Simulation summary

crystal & symmetry & case & method & remark & result \\
\hline
AuNa$_2$(1 0 1) & #140 & 11.0 Å film & PBE+D4 & - & density of states within about 0.2 eV of the Fermi energy 0.314 states/eV per atom \\
CoFeSi$_4$(11$\bar{2}$0) & #166 & 5.6 Å film & DFT (PBE) & doubtful & density of states within about 0.2 eV of the Fermi energy 0.542 states/eV per atom \\
Al$_3$NiRu(1 1 0) & #107 & 4.4 Å film & r2SCAN meta-GGA & - & density of states within about 0.2 eV of the Fermi energy 0.537 states/eV per atom \\
FeNi(0 0 1) & #66 & 3.7 Å film & RPBE & - & density of states within about 0.2 eV of the Fermi energy 1.229 states/eV per atom; spin polarization around the Fermi energy -71.92 %; maximum spin magnetic moment on a single atom 3.078 μ_B \\
rutile OsO$_2$(1 0 0) & - & 11.2 Å film & r2SCAN+rVV10 & - & density of states within about 0.2 eV of the Fermi energy 0.456 states/eV per atom \\
CSi2 & Imm2 & - & BLYP & - & density of states within about 0.2 eV of the Fermi energy 0.140 states/eV per atom \\
R8 Ge & - & - & AM05 & - & density of states within about 0.2 eV of the Fermi energy 0.132 states/eV per atom \\
CoFeNbSi(1 1 0) & #216 & 6.2 Å film & DFT (PBEsol) & - & density of states within about 0.2 eV of the Fermi energy 0.823 states/eV per atom; spin polarization around the Fermi energy -7.90 % \\
TiH$_2$ & - & (111) film, about 8 Å thick, with Cl for the outermost H & optB86b-vdW & - & density of states within about 0.2 eV of the Fermi energy 0.425 states/eV per atom \\
PbGeO$_4$ & - & (010) film, about 10 Å thick ({110} on the underlying tetragonal axes), with S for the outermost O & rev-vdW-DF2 & - & density of states within about 0.2 eV of the Fermi energy 0.200 states/eV per atom \\
L12 InNi$_3$(1 1 1) & - & 4.3 Å film & RPBE & - & density of states within about 0.2 eV of the Fermi energy 1.314 states/eV per atom; spin polarization around the Fermi energy -66.70 %; maximum spin magnetic moment on a single atom 0.440 μ_B \\
Ni$_4$Pd(10$\bar{1}$1) & #166 & 4.5 Å film & DFT (PBE) & - & density of states within about 0.2 eV of the Fermi energy 1.865 states/eV per atom; spin polarization around the Fermi energy -80.79 %; maximum spin magnetic moment on a single atom 0.876 μ_B \\
ZrCoH3 & Cmcm & (010) surface, 10.3 Å film & DFT (PBEsol) & - & density of states within about 0.2 eV of the Fermi energy 0.538 states/eV per atom \\
GaAu & #62 & - & DFT-LDA & - & density of states within about 0.2 eV of the Fermi energy 0.266 states/eV per atom \\
RuWO$_4$(1 0 0) & #65 & 10.1 Å film & DFT (PBEsol) & - & density of states within about 0.2 eV of the Fermi energy 0.613 states/eV per atom \\
Zr$_2$HfN$_3$(0 1 0) & #71 & 9.1 Å film & r2SCAN meta-GGA & - & density of states within about 0.2 eV of the Fermi energy 0.405 states/eV per atom \\
GaInTe$_2$ & #166 & - & DFT (PBEsol) & - & density of states within about 0.2 eV of the Fermi energy 0.455 states/eV per atom; avg. Fermi velocity v$_F$ 8.475 10⁵ m/s \\
BaSi & - & (100) film, about 7 Å thick & r2SCAN+D4 & - & density of states within about 0.2 eV of the Fermi energy 0.749 states/eV per atom \\
FeMn(1 1 0) & #123 & 8.6 Å film & DFT (PBEsol) & doubtful & density of states within about 0.2 eV of the Fermi energy 1.805 states/eV per atom \\
HfPtSi2 & Pmc21 & (010) surface, 13.6 Å film & optB88-vdW & - & density of states within about 0.2 eV of the Fermi energy 0.571 states/eV per atom \\
AgSc & - & (110) film, about 7 Å thick, with Zn for the outermost Sc & r2SCAN meta-GGA & - & density of states within about 0.2 eV of the Fermi energy 0.586 states/eV per atom \\
Ta(1 1 1) & #229 & 3.8 Å film & DFT-LDA & - & density of states within about 0.2 eV of the Fermi energy 1.033 states/eV per atom \\
Al$_3$CuNiPt & #99 & - & DFT-LDA & - & density of states within about 0.2 eV of the Fermi energy 0.297 states/eV per atom \\
hcp Zn(0001) & - & 7.4 Å film & WC & - & density of states within about 0.2 eV of the Fermi energy 0.229 states/eV per atom \\